Calculated properties

Formula, Case, Theory, Remark, Result
amorphous HfO2 with 6.7 OH per nm², "reaction [C3H4F3S]* + HfCl4 → Cl* + [C3H4F3S]HfCl3 at a full inhibitor layer of CF3C2H4SH (bound by CF3C2H4SH + OH* → C3H4SF3* + H2O; 3.3 per nm²), 1.19 nm² cell, gas at 10 Pa", transition-state theory on rev-vdW-DF2//r2SCAN+rVV10, "not checked against measurements; from a constrained structure, not a true saddle; in the adsorbed product the ligand only bridges to the surface; one patch of a glass that a learned potential made; the constraint may raise the top; the products lie above the transition state; the separated products may be too high; with estimated vibrations", "lg(r_net / s⁻¹) per site, competing pathways excluded, T = 150 °C 1.1; lg(r_net / s⁻¹) per site, competing pathways excluded, T = 250 °C 0.6; lg(r_net / s⁻¹) per site, competing pathways excluded, T = 350 °C 0.3"
clean TiN(100), "reaction MoO2Cl2 → MoO2Cl* + Cl* at a full inhibitor layer of 1,2-ethanedithiol (bound by ethanedithiol → C2H5S2* + ½ H2; 3.4 per nm²), 1.78 nm² supercell, gas pressure 10 Pa", transition-state theory on optB88-vdW//r2SCAN+rVV10, "not checked against measurements; from a constrained structure, not a true saddle; the inhibitors move aside, over an unknown barrier; the product can fall back, so it assumes a further step that takes 1 s; the reference layer relaxed to a lower form; with estimated vibrations", "lg(r_net / s⁻¹) per site, competing pathways excluded, T = 250 °C -7.4; lg(r_net / s⁻¹) per site, competing pathways excluded, T = 400 °C -6.4; lg(r_net / s⁻¹) per site, competing pathways excluded, T = 550 °C -7.7"
bare W(110), "reaction [C5H4N]* + Ru(tmm)(CO)3 → [C5H4N]Ru(tmm)(CO)2* + CO (Ru(tmm)(CO)3 = tricarbonyl(trimethylenemethane)ruthenium) at a full inhibitor layer of pyridine (bound by pyridine → C5H4N* + ½ H2; 4.7 per nm²), 1.48 nm² cell, gas at 10 Pa", transition-state theory on r2SCAN+rVV10, "not checked against measurements; from a constrained structure, not a true saddle; other bonds change too; the final products' energy is unknown; with estimated vibrations", "lg(r_net / s⁻¹) per site, competing pathways excluded, T = 150 °C -30.8"
bare molybdenum(110), "reaction MoO2Cl2 → MoO2Cl* + Cl* at a full inhibitor layer of pinacolborane (bound by HBpin → BC6H12O2* + ½ H2; 2.6 per nm²), 1.54 nm² supercell, gas pressure 10 Pa", transition-state theory on r2SCAN+rVV10, "not checked against measurements; from a constrained structure, not a true saddle; other bonds change too; the adsorbed precursor is ionized, so this holds only at about one per cell; the top may be a constrained point on the way into the layer; with estimated vibrations", "lg(r_net / s⁻¹) per site, competing pathways excluded, T = 250 °C -2.5; lg(r_net / s⁻¹) per site, competing pathways excluded, T = 400 °C -2.0; lg(r_net / s⁻¹) per site, competing pathways excluded, T = 550 °C -1.7"
"Si0.5Ge0.5(100)-(2×1), with one H on each dimer atom", "reaction Si-H* + Hf(NMe2)4 → Si-NMe2* + HfH(NMe2)3 (Hf(NMe2)4 = tetrakis(dimethylamido)hafnium), 1.22 nm² cell, gas at 10 Pa", transition-state theory on HSE06-D3(BJ)//r2SCAN+rVV10, "r2SCAN+rVV10 missed its lab check on sticking probabilities; an approximate top, which may be no true saddle; one random arrangement of the alloy; with estimated vibrations", "lg(r_net / s⁻¹) per site, competing pathways excluded, T = 150 °C -3.8; lg(r_net / s⁻¹) per site, competing pathways excluded, T = 250 °C -3.8; lg(r_net / s⁻¹) per site, competing pathways excluded, T = 350 °C -3.8; lg(r_net / s⁻¹) per site, competing pathways excluded, T = 450 °C -3.7"
"native cobalt oxide, modelled as wurtzite CoO(0001) with 5.7 bridging OH/nm²", "reaction O-H* + Ru(tmm)(CO)3 → O-Ru(CO)3(tmm·H)* (Ru(tmm)(CO)3 = tricarbonyl(trimethylenemethane)ruthenium) at a full inhibitor layer of aniline (bound by aniline + OH* → C6H6N* + H2O; 3.6 per nm²), less one molecule per cell,, 1.40 nm² supercell, gas pressure 10 Pa", transition-state theory on HSE06-D3(BJ)//r2SCAN+rVV10, "not checked against measurements; a higher saddle may lie on the way; an unconfirmed saddle; other bonds change too; the product can fall back, so it assumes a further step that takes 1 s; with estimated vibrations", "lg(r_net / s⁻¹) per site, competing pathways excluded, T = 150 °C -14.6; lg(r_net / s⁻¹) per site, competing pathways excluded, T = 250 °C -14.4; lg(r_net / s⁻¹) per site, competing pathways excluded, T = 350 °C -14.3"
bare copper(111), "reaction [C4H10Si]H* + Ru(EtCp)2 → [C4H10Si]Ru(EtCp)* + EtCpH (Ru(EtCp)2 = bis(ethylcyclopentadienyl)ruthenium) at a full inhibitor layer of butylsilane (bound by SiH3(nBu) → SiC4H11* + ½ H2; 6.1 per nm²), 1.48 nm² supercell, gas pressure 10 Pa", transition-state theory on r2SCAN+rVV10, "not checked against measurements; from a constrained structure, not a true saddle; the final products' energy is unknown; with estimated vibrations", "lg(r_net / s⁻¹) per site, competing pathways excluded, T = 150 °C -115.2; lg(r_net / s⁻¹) per site, competing pathways excluded, T = 250 °C -93.3; lg(r_net / s⁻¹) per site, competing pathways excluded, T = 350 °C -78.4"
bare ruthenium(0001), "reaction [C6H17N2Si]* + CoCp2 → C5H5* + [C6H17N2Si]Co(C5H5)* (CoCp2 = bis(cyclopentadienyl)cobalt) at a full inhibitor layer of bis(dimethylamino)dimethylsilane (bound by SiMe2(NMe2)2 → SiC6H17N2* + ½ H2; 1.9 per nm²), 1.57 nm² supercell, gas pressure 10 Pa", transition-state theory on rev-vdW-DF2//r2SCAN+rVV10, "not checked against measurements; from a constrained structure, not a true saddle; the final products' energy is unknown; with estimated vibrations", "lg(r_net / s⁻¹) per site, competing pathways excluded, T = 150 °C -25.9; lg(r_net / s⁻¹) per site, competing pathways excluded, T = 250 °C -21.1; lg(r_net / s⁻¹) per site, competing pathways excluded, T = 350 °C -17.9"
amorphous SiO2 surface bearing 4.1 OH groups per nm², "reaction O-H* + Ru(EtCp)2 → O-Ru(EtCp)* + EtCpH (Ru(EtCp)2 = bis(ethylcyclopentadienyl)ruthenium) at a full inhibitor layer of tris(dimethylamino)(methyl)silane (bound by SiMe(NMe2)3 + H* → SiC5H15N2* + C2H7N; 1.4 per nm²), less one molecule per cell,, 1.45 nm² supercell, gas pressure 10 Pa", transition-state theory on HSE06-D3(BJ)//r2SCAN+rVV10, not checked against measurements; one patch of a glass that a learned potential made; the slab has a lower form; with estimated vibrations, "lg(r_net / s⁻¹) per site, competing pathways excluded, T = 250 °C -11.9; lg(r_net / s⁻¹) per site, competing pathways excluded, T = 350 °C -9.9"
OH-terminated a-MoO3 (4.1 OH/nm²) as a model for molybdenum native oxide, "reaction O-[C6H11]* + Hf(NMe2)4 → O-Hf(NMe2)3* + [C6H11]NMe2 (Hf(NMe2)4 = tetrakis(dimethylamido)hafnium) at a full inhibitor layer of 3-hexyne (bound by hexyne + H* → C6H11*; 2.7 per nm²), less one molecule per cell,, 1.46 nm² supercell, gas pressure 10 Pa", transition-state theory on r2SCAN+rVV10, "not checked against measurements; from a constrained structure, not a true saddle; its electronic state is in doubt; one patch of a glass that a learned potential made; with estimated vibrations", "lg(r_net / s⁻¹) per site, competing pathways excluded, T = 150 °C -4.1; lg(r_net / s⁻¹) per site, competing pathways excluded, T = 250 °C -4.0; lg(r_net / s⁻¹) per site, competing pathways excluded, T = 350 °C -3.9"
"β-Si3N4(0001) with 6.0 OH and 6.0 NH per nm², carrying the product of O-H* + MoCp2H2 → O-MoH(C5H5)2* + H2", "reaction MoH(C5H5)2* + H2 → MoH2(C5H5)* + CpH, 1.50 nm² supercell, gas pressure 10 Pa", transition-state theory on optB88-vdW//r2SCAN+rVV10, not checked against measurements; the slab has a lower form; with estimated vibrations, "lg(r_net / s⁻¹) per site, competing pathways excluded, T = 150 °C -20.7; lg(r_net / s⁻¹) per site, competing pathways excluded, T = 250 °C -16.3; lg(r_net / s⁻¹) per site, competing pathways excluded, T = 350 °C -13.3; lg(r_net / s⁻¹) per site, competing pathways excluded, T = 450 °C -11.1"
amorphous Al2O3 with 7.2 OH per nm², "reaction O-H* + AlMe2(OiPr) → O-AlMe2* + iPrOH (AlMe2(OiPr) = isopropoxodimethylaluminium) at a full inhibitor layer of aniline (bound by aniline + OH* → C6H6N* + H2O; 4.5 per nm²), less one molecule per cell,, 1.11 nm² cell, gas at 10 Pa", transition-state theory on ωB97M-V//r2SCAN+rVV10, "not checked against measurements; from a constrained structure, not a true saddle; one patch of a glass that a learned potential made; the slab has a lower form; the top may be a constrained point on the way into the layer; with estimated vibrations", "lg(r_net / s⁻¹) per site, competing pathways excluded, T = 150 °C -5.7; lg(r_net / s⁻¹) per site, competing pathways excluded, T = 250 °C -5.7; lg(r_net / s⁻¹) per site, competing pathways excluded, T = 350 °C -5.8"
hydroxylated (0001) surface of hexagonal La2O3 with 10.0 OH groups per nm², "reaction O-H* + RuO4 → O-RuO3(OH)*, 1.20 nm² supercell, gas pressure 10 Pa", transition-state theory on r2SCAN+rVV10, "this method missed its lab check on sticking probabilities; an electron probably moves on adsorption; its electronic state is in doubt; the product can fall back, so it assumes a further step that takes 1 s; the slab has a lower form; the surface has many forms, and lower ones may exist; with estimated vibrations", "lg(r_net / s⁻¹) per site, competing pathways excluded, T = 150 °C -6.0; lg(r_net / s⁻¹) per site, competing pathways excluded, T = 250 °C -7.4; lg(r_net / s⁻¹) per site, competing pathways excluded, T = 350 °C -8.4; lg(r_net / s⁻¹) per site, competing pathways excluded, T = 450 °C -9.0"
clean (001) surface of C54-type TiSi2, "reaction C5H4N* + H2O → pyridine + OH* at a full inhibitor layer of pyridine (bound by pyridine → C5H4N* + H*; 3.8 per nm²), 1.57 nm² supercell, gas pressure 10 Pa", transition-state theory on optB88-vdW//r2SCAN+rVV10, r2SCAN+rVV10 missed its lab check on layers' densities and losses; other bonds change too; the loss may only thin the layer; the slab has a lower form, "lg(r_net / s⁻¹) per site, competing pathways excluded, T = 150 °C -1.7; lg(r_net / s⁻¹) per site, competing pathways excluded, T = 250 °C -1.0; lg(r_net / s⁻¹) per site, competing pathways excluded, T = 350 °C -0.6; lg(r_net / s⁻¹) per site, competing pathways excluded, T = 450 °C -0.2"